{"compound": "PbMgSSe", "space_group": "P-4m2", "method": "AM05", "volume per atom [A^3/atom]": 30.4}
{"compound": "ordered In0.25Al0.75", "space_group": "Cmmm", "method": "HSE06", "DOS near EF (about ±0.2 eV) [states/eV per atom]": 0.367}
{"compound": "ordered In0.25Al0.25Ga0.5Te0.25Se0.75", "space_group": "Cm", "method": "HSE06+D3(BJ)", "lowest optical-branch frequency at the BZ center (negative for an imaginary mode) [cm-1]": 48.04}
{"compound": "Y5RuAl4", "space_group": "P4/mmm", "method": "PBEsol", "stiffness matrix element C33 [GPa]": 92.72, "stiffness matrix element C44 [GPa]": 63.08, "Poisson's ratio (Voigt–Reuss–Hill average)": 0.260, "speed of sound (longitudinal, polycrystalline) [km/s]": 5.223, "transverse acoustic velocity vT in polycrystalline form [km/s]": 2.976, "θD from the mean sound velocity [K]": 352.1}
{"compound": "TiSnS3Se", "space_group": "Cm", "method": "optB86b-vdW", "remark": "doubtful: it includes the strain energy of another functional's geometry", "E_form [eV atom⁻¹]": -0.88}
{"compound": "Sc4Zn3Mg", "space_group": "R-3m", "system": "on the lattice of Sc4Zn3Al", "method": "r²SCAN", "DOS near EF (about ±0.2 eV) [states/eV per atom]": 0.773}
{"compound": "CrB3", "space_group": "R-3m", "method": "HSE06", "calculated energy gap [eV]": 0.00}
{"compound": "SrRuPb2O6", "space_group": "R-3", "method": "HISS", "DOS near EF (about ±0.2 eV) [states/eV per atom]": 0.168, "near-EF spin polarization [%]": 100, "maximum spin magnetic moment on a single atom [μ_B]": 1.782}
{"compound": "Mg3BN3", "space_group": "P63/m", "system": "at a pressure of 12 GPa", "method": "DSH", "calculated minimum vertical band gap [eV]": 4.684}
{"compound": "Lu4S2TeSeH4", "space_group": "C2/m", "method": "DD-r²SCANH", "calculated energy gap [eV]": 2.94}
{"compound": "V2CGe MAX phase", "expt.": "band gap = 0 eV (MAX phase, a metal, no gap)", "method": "MS-B86bl", "calculated energy gap [eV]": 0.00}
{"compound": "NiS6F2", "space_group": "C2/m", "method": "r²SCAN+rVV10", "lowest optical-branch frequency at the BZ center (negative for an imaginary mode) [cm-1]": 60.74}